DFT results

Task: estimate the r2SCAN+rVV10 result for the etch step (*NH)2(*O)SiF + HCl(g) → (*NH)2SiClF + *OH (HCl breaking the Si-O back bond; NH in place of two of the site's O neighbours) on (101)-oriented α-cristobalite SiO2 with 4.9 single surface silanol groups per square nanometer (cell area 1.63 nm²).
Answer: change in outward dipole moment per cell from the initial surface to the adsorbed products -0.32 e Å

Q: What does r2SCAN+rVV10 give for a free-standing (111) film of 2 cation layers cut from monoclinic (P21/c) ZrO2 (in-plane lattice relaxed, with areas as cut, bare) (remark: not checked against measurements; the film left that phase as it relaxed, and what it became depends on the search)?
A: The effective coordination number (ECN) in cation layer 1 from the surface, top and bottom averaged is 6.9.

Task: estimate the rev-vdW-DF2 result for solid Co(C7H10N2)2(C8H5F3NO)2 (C7H10N2 has SMILES CN(C)c1ccncc1, C8H5F3NO has SMILES [O-]C(=Cc1ccccn1)C(F)(F)F) (molecular solid, space group: P-1, formula units per primitive cell: 1).
Answer: average cobalt–oxygen bond length 2.026 Å, average cobalt–nitrogen bond length 2.152 Å, nearest F–H distance between neighboring molecules 2.30 Å, nearest C–H distance between neighboring molecules 2.72 Å and shortest nonbonded H...H distance between molecules 2.19 Å

Q: What does r²SCAN give for O substituting for Si in an off-center position in Co1 Si1 (P213) (remark: it's magnetic in only some functionals)?
A: The point-defect relaxation volume from a 216-site supercell calculation is 4.9 Å³, the nearest defect atom–Si distance is 1.69 Å, the displacement of the O defect atom from its site center is 1.15 Å and the Bader charge on the O point-defect atom is -1.38 e.

Task: estimate the LAK on r2SCAN geometries result for an O atom (bonded to 4 Zn; 3.20 Å from the defect) at an O vacancy holding one H (charge -1; as H on metal; the missing O was bonded to 2 Ga and 2 Zn; nearest metals Ga at 1.3 Å, Zn at 1.8 Å, Zn at 2.1 Å, Zn at 3.2 Å and Zn at 3.4 Å) in amorphous Ga-Zn oxide (Ga:Zn = 1:1) (remark: such values missed their lab check; a learned potential made the glass; metals trap two of the electrons, and in HSE06 such forms are almost never as stable as charge +1).
Answer: ¹⁷O NMR quadrupolar coupling parameter C_Q 0.91 MHz

Task: estimate the HSE result for the nitrogen-on-oxygen substitutional defect in amorphous indium-gallium-zinc oxide (In:Ga:Zn molar ratio of 1:3:2) (host O site with Ga/Zn/Ga/Zn neighbours originally at 1.84/1.98/2.01/2.16 Å, EF at CB minimum, w.r.t. ½N2 and ½O2) (remark: a learned potential made the glass; not checked against measurements, and a related check on crystals missed; a single hole may be bound too weakly; one site in one model).
Answer: ΔEf (charge 0) 4.60 eV

Task: estimate the PBEsol + Boltzmann transport with a constant relaxation time result for L12 ScGa3 (relaxed using the r2SCAN functional) (remark: the same calculation in r2SCAN missed its lab check on Hall coefficients for a constant mean free path).
Answer: ordinary low-field Hall coefficient RH at 295 K (negative for electrons) -2.80 ×10⁻¹⁰ m³/C

Q: What does GGA-PBEsol give for perovskite SrHfO3 with 2 Ca for Sr in 8 formula units (one quasi-random cell, stress-free, space group P21/m, pseudocubic axes a ≤ b ≤ c, single domain at 0 K and fixed strain) (remark: the same calculation in r2SCAN+rVV10 missed its lab check)?
A: The mean zero-frequency dielectric permittivity ε(0) is 30.4, the static dielectric constant along a is 33.7, the total (electronic + ionic) dielectric constant along b is 30.8 and the c-axis static dielectric constant is 26.7.

Q: What does HISS give for interstitial H in the GeO2/Ge(001) interface region (0.8 Å inside a-GeO2 from interface 1, O coordination number 1 (q = +1) and 1 (q = -1)) (remark: one site in one model; includes a wider rearrangement of the stack; the H stays a proton, with its electrons on the stack's own atoms; the same calculation in HSE06 missed its lab check)?
A: The effective correlation energy U for defect charge q = 0 is -0.70 eV.

Q: What does ωB97M-V//r2SCAN+rVV10 give for butanal adsorbed on Si(100)-(2×1), with one OH and one H on each dimer, and every OH on the same side of the row (adsorbed without dissociation, 0.85/nm²) (remark: not checked against measurements; at best metastable, as a reacted form is lower in r2SCAN+rVV10)?
A: The E_slab+ads − E_slab − E_ads,free is -0.68 eV.

Task: estimate the PBE0-D4//rev-vdW-DF2 result for the sublimation Rh2(C3H3N2)2(CO)4(s) → Rh2(C3H3N2)2(CO)4(g) (C3H3N2 has SMILES c1cn[n-]c1) (4 formula units per primitive unit cell of the Pnma molecular crystal) (remark: the same calculation in rev-vdW-DF2 missed its lab check on differences between like compounds).
Answer: static sublimation energy without vibrational contributions 107.5 kJ/mol, sublimation enthalpy at 298 K, estimated as the static lattice energy magnitude minus 2RT 102.6 kJ/mol and D4 vdW part of the vibrationless sublimation energy 126.7 kJ/mol

Q: What does HSE06-D3(BJ) on r2SCAN+rVV10 geometries give for a parallel-aligned MoS2 bilayer with the top layer shifted halfway from AbA BcB to AbA CaC stacking (under a normal load of 1 GPa, stacking sequence read from the bottom, uppercase = anion) (remark: not checked against measurements; sensitive to the layer spacing, which this method didn't relax)?
A: The ΔE (ΔH under pressure) vs. AbA BcB stacking is 31.38 meV per unit cell.

Q: What does r²SCAN give for an O atom (bonded to 1 In and 2 Ga; 2.92 Å from the defect) at an O vacancy holding two H (charge 0; as two H on metals; the missing O was bonded to 2 In and 2 Zn; nearest metals Zn at 1.8 Å, Zn at 2.0 Å, In at 2.2 Å, Ga at 3.4 Å and Ga at 3.5 Å) in amorphous InGaZnO4 generated with a cooling rate of 270 K/ps (remark: such values missed their lab check; a learned potential made the glass; includes a lasting rearrangement of the glass)?
A: The ¹⁷O NMR quadrupolar coupling parameter C_Q is 4.65 MHz and the EFG asymmetry parameter η is 0.29.

Task: estimate the optB88-vdW//rev-vdW-DF2 result for the reaction WBr5(g) + 9/4 Si2H6(g) → WSi2(s) + 5/2 SiBr2(g) + 27/4 H2(g), per WBr5 consumed (remark: this method missed its lab check, putting depositions too far uphill).
Answer: reaction energy from total electronic energies -0.60 eV, Gibbs reaction energy at 200 °C, all gases at 1 bar each -4.23 eV, Gibbs reaction energy at 300 °C, all gases at 1 bar each -4.91 eV and Gibbs reaction energy at 400 °C, all gases at 1 bar each -5.60 eV

Task: estimate the r2SCAN + Boltzmann transport result for face-centered cubic Rh(111) coated with a thin melt-quenched Rh2O3 film (overlayer of 45 atoms/nm², configurational average (n = 2), 100 Å² surface supercell) (remark: this method missed its lab check; a learned potential made the layer).
Answer: fraction of drift momentum lost in surface scattering, 1 - p (0 if specular) 0.865 and Δρ·d per surface, thick-film limit 4.49 μΩ cm nm

Q: What does B2GP-PLYP-D3(BJ)//ωB97X-D3(BJ) give for gaseous Hf(MeCp)(NMe2)2 (name: bis(dimethylamido)(methylcyclopentadienyl)hafnium) (remark: not checked against measurements)?
A: The vertical ionization energy is 5.32 eV and the adiabatic ionization energy (AIE) is 5.10 eV.